DFT results

TiMoS$_4$ [Pm] by GFN1-xTB (tight binding) => density of states within about 0.2 eV of the Fermi energy 0.601 states/eV per atom, Hill shear modulus 18.49 GPa, modulus of elasticity (Hill average) 49.40 GPa, Poisson's ratio (Hill) 0.336
Ti$_3$Co$_3$GeSi$_2$ [P-62m] by revTPSS => density of states within about 0.2 eV of the Fermi energy 0.761 states/eV per atom
YHfCoNi [Pmc21], +2.4% uniaxial strain along [100] by SCAN => density of states within about 0.2 eV of the Fermi energy 0.701 states/eV per atom
WReS4, sheet by r2SCAN (remark: doubtful: the cell may not be fully relaxed) => density of states within about 0.2 eV of the Fermi energy 0.550 states/eV per atom
RuNiAl2 [P4/mmm], +3% biaxial strain in the (001) plane by PBE => density of states within about 0.2 eV of the Fermi energy 0.353 states/eV per atom, Fermi velocity averaged over the Fermi surface 5.285 10⁵ m/s, energy difference ΔE with respect to the unstrained lattice 21.68 meV atom⁻¹, avg. in-plane stress (+ = tension) 9.030 GPa
Pd, at 6 GPa by revPBE => density of states within about 0.2 eV of the Fermi energy 2.115 states/eV per atom, Fermi velocity averaged over the Fermi surface 2.970 10⁵ m/s
Ti3MoSi3Ge [Pm], -1.5% biaxial strain in the (001) plane by PBEsol => density of states within about 0.2 eV of the Fermi energy 0.611 states/eV per atom
HfNiGeSi [Pm], +1.2% biaxial strain in the (001) plane by SCAN => density of states within about 0.2 eV of the Fermi energy 0.496 states/eV per atom